1. TiMo (space group Cmmm), +1% biaxial strain in (001), no Poisson relaxation: PET-OMat-S (machine-learned potential) strain energy per atom 3.612 meV per atom, direction-averaged in-plane stress σip (positive for tension) 3.550 GPa
2. Ta₃W₂Pt₅ (space group P4/mmm), under biaxial strain of -1.5% in the (001) plane: EAM (force field) (remark: doubtful: it relaxed to a cell whose proportions differ from the given one's by over 8%) strain energy per atom 5.018 meV per atom, direction-averaged in-plane stress σip (positive for tension) -3.428 GPa
3. YSc4InN6 (space group Amm2), -1.2% biaxial strain in the (001) plane: MACE-MPA-0 (machine-learned potential) strain energy per atom 2.616 meV per atom, direction-averaged in-plane stress σip (positive for tension) -2.475 GPa
4. ReTcB₄ (space group C2/m), under biaxial strain of +1.5% in the (001) plane: MACE-MPA-0 (machine-learned potential) strain energy per atom 8.189 meV per atom, direction-averaged in-plane stress σip (positive for tension) 9.452 GPa
5. Cr₃C₂N (space group P-62m), under biaxial strain of +1.6% in the (0001) plane: PET-MAD-S 1.6 (machine-learned potential) strain energy per atom 6.920 meV per atom, direction-averaged in-plane stress σip (positive for tension) 8.611 GPa
6. NbTiV₂Si₄ (space group Pmmm), under biaxial strain of +2% in the (010) plane: DFT-PBEsol (remark: doubtful) strain energy per atom 10.35 meV per atom
7. Ga₃AlSbPAs₂ (space group Pm), under biaxial strain of +1.5% in the (001) plane: GFN1-xTB (tight binding) strain energy per atom 3.932 meV per atom, direction-averaged in-plane stress σip (positive for tension) 1.690 GPa
8. K3NbO8 (space group I-42m), +2.4% biaxial strain in the (100) plane: MACE-MPA-0 (machine-learned potential) strain energy per atom 3.192 meV per atom, direction-averaged in-plane stress σip (positive for tension) 1.271 GPa
9. Sc₈AlInN₁₀ (space group P2/m), under biaxial strain of +1.5% in the (001) plane: PET-MAD-S 1.6 (machine-learned potential) strain energy per atom 7.354 meV per atom, direction-averaged in-plane stress σip (positive for tension) 6.910 GPa
10. Ge₇SeTe₆ (space group R3), under biaxial strain of -1.2% in the (0001) plane: DFT (r2SCAN) strain energy per atom 2.243 meV per atom, direction-averaged in-plane stress σip (positive for tension) -1.054 GPa
11. RbKMg₂F₆ (space group P4/mmm), under biaxial strain of -2.4% in the (001) plane: DFT-PBE strain energy per atom 7.289 meV per atom, direction-averaged in-plane stress σip (positive for tension) -3.571 GPa
12. Nb2SSe3 (space group P-6m2), +1% biaxial strain in the (0001) plane: PBE+D3(BJ) strain energy per atom 2.583 meV per atom, direction-averaged in-plane stress σip (positive for tension) 1.923 GPa
13. K4SnS4 (space group P-43m), +1.5% biaxial strain in the (001) plane, other dimensions held: PET-MAD-S 1.6 (machine-learned potential) strain energy per atom 2.079 meV per atom, direction-averaged in-plane stress σip (positive for tension) 0.686 GPa
14. Sc2GeSiO7 (space group Cm), +3% biaxial strain in the (001) plane: MACE-MPA-0+D3(BJ) (machine-learned potential) strain energy per atom 12.73 meV per atom, direction-averaged in-plane stress σip (positive for tension) 5.621 GPa
15. Sn₂S₃Se (space group Imm2), under biaxial strain of +1.5% in the (001) plane: PET-OMat-S (machine-learned potential) strain energy per atom 2.065 meV per atom, direction-averaged in-plane stress σip (positive for tension) 0.843 GPa
16. In₃GaAl₂N₆ (space group P3m1), uniaxially strained by -0.8% along [11-20]: DFT-PBE strain energy per atom 0.547 meV per atom, stress along the uniaxial loading direction (positive for tension) -1.563 GPa